Calculated properties

1. Sc4RuTe in #11: DFT-r2SCAN ΔEf -0.62 eV atom⁻¹
2. MnFeAl4 in #123: DFT-r2SCAN ΔEf -0.23 eV atom⁻¹
3. Mg4Rh5Ga in P4/mmm: DFT-r2SCAN ΔEf -0.56 eV atom⁻¹
4. Ta4Ga2CN in #164: DFT-r2SCAN ΔEf -0.62 eV atom⁻¹
5. Zr2RhAl3 in R-3m: DFT-r2SCAN ΔEf -0.79 eV atom⁻¹
6. LaPdSn3 in #65: DFT-r2SCAN ΔEf -0.70 eV atom⁻¹
7. Ba2Ti6O13 in #12: r²SCAN+U ΔEf -3.35 eV atom⁻¹
8. SrNiGeSi2 in I4mm: DFT-r2SCAN ΔEf -0.45 eV atom⁻¹
9. ZrRuZn4 in #216: DFT-r2SCAN ΔEf -0.39 eV atom⁻¹
10. La2Pt3CuSn4 in #115: DFT-r2SCAN ΔEf -0.88 eV atom⁻¹
11. TiMnNi2Pt2Al2 in #115: DFT-r2SCAN ΔEf -0.76 eV atom⁻¹
12. Ni4CBi2 in #139: DFT-r2SCAN ΔEf 0.14 eV atom⁻¹